{"compound": "Mg2AsCl", "space_group": "R3m", "system": "(11-20) surface, 6.5 Å film", "method": "PBEsol", "surface energy [J/m²]": 0.25}
{"compound": "Na3P2NO6", "space_group": "Imm2", "method": "PBEsol", "energy of formation [eV per atom]": -1.50}
{"compound": "alpha-quartz SiO2", "method": "HSE06@PBE", "calculated band gap [eV]": 7.53, "expt.": "band gap 8.9 eV (α-quartz)"}
{"compound": "WC-type VN", "system": "(11-20) slab, 9.5 Å film", "method": "WC", "calculated band gap [eV]": 0.00, "expt.": "bulk VN (NaCl type, Fm-3m): band gap 0 eV (a metal, no gap)"}